{"formula": "FeNbO4", "sg": "C2/m", "xc": "r2SCAN+rVV10", "net spin moment [Bohr magnetons per atom]": 0.00}
{"formula": "TlNbSe3", "sg": "#36", "xc": "r2SCAN meta-GGA", "volume per atom [Å³/atom]": 27.8}
{"formula": "Ba2CoTaO6", "sg": "#225", "case": "no spin", "xc": "r2SCAN+U", "formation enthalpy [eV atom⁻¹]": -2.80}
{"formula": "Ag3Ni2F7", "sg": "#38", "xc": "r2SCAN+U", "formation enthalpy [eV atom⁻¹]": -1.73}
{"formula": "NaOCN", "sg": "#31", "xc": "the Bethe-Salpeter equation (on r2SCAN's bands)", "Bethe-Salpeter binding energy Eb of the first singlet exciton [eV]": 2.412, "energy of the first bright exciton relative to the lowest singlet exciton [meV]": 622, "total oscillator strength of the lowest bright exciton [per nm³]": 0.25, "f_osc (first bright exciton, optimal polarization) [per nm³]": 0.7, "singlet–triplet exchange splitting of the lowest exciton [meV]": 1076.7}
{"formula": "Ca2FeTeCl4", "sg": "#164", "xc": "r2SCAN+U+rVV10", "volume per atom [Å³/atom]": 27.6}
{"formula": "Zr3Rh2IrBi3", "sg": "#9", "xc": "r2SCAN+D4", "calculated electronic band gap [eV]": 1.21}
{"formula": "Al4CO4", "sg": "#36", "xc": "r2SCAN meta-GGA", "density [g/cm^3]": 2.74, "energy above the convex hull of competing phases [meV per atom]": -2, "atomization energy per atom [eV atom⁻¹]": 6.22}
{"formula": "Ca3MnO4", "sg": "#12", "xc": "r2SCAN+U", "maximum on-site magnetic moment [Bohr magnetons]": 4.34, "volume magnetization μ0M [T]": 0.00, "ferromagnetic stabilization energy relative to the lowest competing magnetic order [meV per magnetic atom]": -3}
{"formula": "NaLi2As", "sg": "P-3m1", "xc": "r2SCAN+rVV10", "density [g/cm^3]": 2.51, "energy above the convex hull of competing phases [meV per atom]": 8, "atomization energy per atom [eV atom⁻¹]": 2.58}
{"formula": "Ba2(SeO3)(SeO4)", "sg": "Pm", "xc": "r2SCANh", "calculated minimum direct band gap [eV]": 5.11, "density [g/cm^3]": 4.98, "energy above the convex hull of competing phases [meV per atom]": 11}
{"formula": "CmWO3N", "sg": "#1", "xc": "r2SCAN+rVV10", "density [g/cm^3]": 10.35, "energy above the convex hull of competing phases [meV per atom]": 21, "atomization energy per atom [eV atom⁻¹]": 6.80}